| Crystal | Symmetry | System | expt. | Functional | Remark | Result |
|---|---|---|---|---|---|---|
| ordered In0.25Ga0.75As | Cm, No. 8 | - | In0.25Ga0.75As (alloy, F-43m): band gap 1.18 eV (film, strained on GaAs, optical measurement) | DFT-HSE06 | - | calculated band gap 0.81 eV |
| BaSr2Pd6Sn3 | C2/m, No. 12 | - | - | DFT-PBEsol | - | volume 23.9 Å³/atom |
| Si4C3Ge | Pmm2, No. 25 | (001) in-plane biaxial strain of +2%, no out-of-plane cell relaxation | - | DFT-r2SCAN | doubtful | energy relative to the unstrained cell 11.43 meV/atom |
| ordered CdTe0.75Se0.25 | P-43m, No. 215 | - | - | PET-OMAD-S (machine-learned potential) | - | shear modulus (Hill average) 13.16 GPa; Young's modulus (Hill average) 35.84 GPa; highest zone-centre vibration of the computed cell 164.4 cm⁻¹; energy of mixing from CdTe and CdSe in the F-43m structure 10.43 meV/atom; Poisson's ratio (Hill average) 0.361; longitudinal speed of sound in a polycrystal 3.235 km/s |